Q: What does HSE06+D3(BJ) give for an O vacancy near the interface of amorphous HfO2 on monolayer WSe2 (6.3 Å into the amorphous HfO2 from interface 1, total charge 0, reaction: among the atoms of the O vacancy + H2, a step that breaks Hf-O, Hf-O, Hf-O and Hf-H and forms Hf-H and Hf-O) (remark: one path at one site in one model; a more direct path may be much lower; not checked against measurements)?
A: The apparent activation energy relative to the separated neutral site and gas-phase H2 is -1.10 eV.

Q: What does HISS give for an O vacancy near the interface of amorphous Hf0.5Zr0.5O2 on amorphous SiO2 (1.2 Å into the amorphous Hf0.5Zr0.5O2 from interface 1, total charge 0, reaction: the O vacancy + H2 → 2 H on its cations) (remark: one path at one site in one model; may include a change elsewhere in the stack; not checked against measurements)?
A: The apparent activation energy relative to the separated neutral site and gas-phase H2 is 0.79 eV and the final-state energy relative to the isolated neutral site and gas-phase H2 is -1.38 eV.

Q: What does HISS give for a single O vacancy near where Al2O3 meets the In-terminated (001) face of InAs (0.4 Å into the amorphous Al2O3 from interface 1, the upper cation-terminated (001) face of InAs against Al2O3, total charge 0, reaction: the O vacancy + H2 → 2 H on its cations) (remark: one path at one site in one model; the H2 is bound to the site; an end point may not be fully relaxed; may include a change elsewhere in the stack; not checked against measurements)?
A: The apparent activation energy relative to the separated neutral site and gas-phase H2 is 0.64 eV and the final-state energy relative to the isolated neutral site and gas-phase H2 is -0.50 eV.